{"formula": "InGa2AlP4", "sg": "P-4m2", "xc": "HSE06@PBE", "calculated largest gap near EF [eV]": 2.130, "calculated E_LUMO − E_HOMO [eV]": 2.130}
{"formula": "tetragonal aluminum thiophosphate", "sg": "I-4", "xc": "r²SCAN0", "calculated largest gap near EF [eV]": 4.550, "calculated E_LUMO − E_HOMO [eV]": 4.550}